DFT results

| Crystal | Space group | System | experiment | Method | Result |
|---|---|---|---|---|---|
| Al2CS | P3m1, #156 | - | - | PET-OMAD-S (machine-learned potential) | shear modulus (VRH average) 60.39 GPa; aggregate Young's modulus Y (VRH) 150.2 GPa; elastic stiffness coefficient c11 218.2 GPa; elastic stiffness coefficient c12 71.79 GPa; elastic stiffness coefficient c13 36.38 GPa; elastic stiffness coefficient c33 169.2 GPa |
| K2NiF4-type Ca2SiO4 | - | -1% (110) biaxial strain | - | PBEsol | theoretical minimum vertical band gap 5.039 eV |
| Mo2WS6 | - | sheet | - | PBE | lattice constant a 5.516 Å; mean distance to the closest neighbouring atom 2.414 Å; geometric thickness (center to center of the outermost atoms) 3.131 Å; shortest S–neighbor distance in the first coordination shell 2.414 Å; longest S–X distance (X = first-shell neighbor) 2.415 Å |
| TlCuSSe | Pmm2, #25 | - | - | PBEsol | atomic volume 23.5 Å3/atom |
| AlGaP2 | P3m1, #156 | - | - | PBEsol | formation energy per atom -0.48 eV per atom |
| Al2InSb2As | P3m1, #156 | - | - | r2SCAN | ρ 4.654 g cm⁻³; mean distance to the closest neighbouring atom 2.601 Å; lattice constant a 4.337 Å; c-axis lattice parameter 10.67 Å; ⟨dNN⟩ (Sb site, 4-fold coordination) 2.712 Å |
| PbCdSSe | Pmm2 | - | - | PET-MAD-S 1.6 (machine-learned potential) | lowest q = 0 optical phonon frequency ν_opt (minus sign if imaginary) 29.30 1/cm |
| NiPdCoMn | Pmmm, #47 | - | - | MACE-MPA-0 (machine-learned potential) | formation energy per atom -0.03 eV per atom |
| PbGe7 | P3m1, #156 | - | - | GFN1-xTB (tight binding) | lowest q = 0 optical phonon frequency ν_opt (minus sign if imaginary) 27.77 1/cm |
| GaTe | R3m, #160 | - | GaTe (monoclinic, C2/m): density = 5.44 g/cm³ | rev-vdW-DF2 | ρ 5.342 g cm⁻³; mean distance to the closest neighbouring atom 2.572 Å; lattice constant a 4.108 Å; c-axis lattice parameter 25.18 Å; minimum nearest-neighbour distance for Ga 2.450 Å |
| Sn2TeSe | Pmc2_1, #26 | using the Ge2TeSe cell parameters | - | rev-vdW-DF2 | density of electronic states g(E) within roughly 0.4 eV on either side of the Fermi level 0.135 states/eV per atom |
| ZnCdS2 | P3m1, #156 | - | - | PBE+D3(BJ) | formation energy per atom -0.78 eV per atom |